Computed values

At the r²SCAN0 level, K$_2$IClF$_2$ (I4mm) shows a computed energy band gap of 3.57 eV.

According to HSE06, Mg$_3$ZrIr$_4$ (P4/mmm) (at the lattice parameters of Mg$_3$TaIr$_4$) has a computed energy band gap of 0.00 eV.

At the r2SCAN level, TiMn$_2$Ga (Fm$\bar{3}$m) (remark: doubtful) shows a unit-cell edge length a of 6.108 Å, a ρ of 6.630 g/cc, a mean NN distance of 2.645 Å, a shortest Ga–neighbor distance in the first coordination shell of 2.645 Å and a maximum first-shell bond length around gallium of 2.645 Å.

At the LDA level, Ni$_2$PdSi$_2$ (P4/mbm) shows an average DOS within approximately ±0.2 eV of the Fermi level of 0.155 states/eV per atom.

According to PBEsol, antiperovskite Sr$_3$SnO (Pm$\bar{3}$m) (under uniaxial strain of +1.6% in the [001] direction) has a lowest zone-centre optic mode frequency (negative when imaginary) of 82.08 cm⁻¹.

According to G0W0+BSE, MgO (Fm-3m) (+1.6% uniaxial strain along [110], other dimensions held) has a BSE refractive index at 589 nm of 1.778. Measurements on unstrained MgO (Fm-3m) find a refractive index of 1.73 (at 589 nm).

According to LDA, bismuth antimonate (Cm) has an effective mass of electrons of 1.21 m0.

At the HSE06 level, In4Al2AsSb5 (P3m1) (+2% biaxial strain in the (0001) plane) shows a V/N of 32.9 Å³ per atom.

At the r²SCANh level, KRbIn2As2O (Cm) (+2.25% shear strain between [010] and [100]) shows a computed direct gap E$_g$,dir of 1.693 eV, an E$_{strained}$ − E$_{unstrained}$ of 0.875 meV/atom and a shearing stress of 0.466 GPa.

At the HSE06 level, CaYTeSe (R3m) shows an average DOS within approximately ±0.2 eV of the Fermi level of 0.356 states/eV per atom and an average band velocity magnitude at E$_F$ of 6.288 10⁵ m/s.

According to PBEsol, MgSeO4 (I-4) has a transverse acoustic velocity v$_T$ in polycrystalline form of 1.620 km s⁻¹ and an elastic-constant Debye temperature T$_D$ of 202.3 K.

At the r²SCAN+SOC level, germania (Ima2) (under uniaxial strain of +2% in the [100] direction) shows an E$_{strained}$ − E$_{unstrained}$ of 1.238 meV/atom and an applied uniaxial stress (σ > 0 for tension) of 1.099 GPa.

According to HSE06, Ba2Ni3 (P-3m1) has an E$_{form}$ of 0.01 eV/atom.

At the HSE03 level, VAu$_4$ (I4/mmm) (-1.5% equibiaxial strain in (001)) shows an average DOS within approximately ±0.2 eV of the Fermi level of 0.488 states/eV per atom, an E$_{strained}$ − E$_{unstrained}$ of 2.874 meV/atom and an average in-plane stress (σ$_{xx}$ + σ$_{yy}$)/2 (tensile > 0) of -1.949 GPa.

At the EAM (force field) level, Ti$_2$AgAl$_3$ (Cmmm) (+0.75% equibiaxial strain in (010)) (remark: doubtful: it relaxed to a cell whose proportions differ from the given one's by over 8%) shows a lowest zone-centre optic mode frequency (negative when imaginary) of 99.29 cm⁻¹.

According to HSE06, rock-salt titanium mononitride (+2.4% equibiaxial strain in (111)) has a computed energy band gap of 0.00 eV. Experiment gives unstrained TiN (rock-salt (B1), Fm-3m) a band gap of 0 eV (a metal, no gap).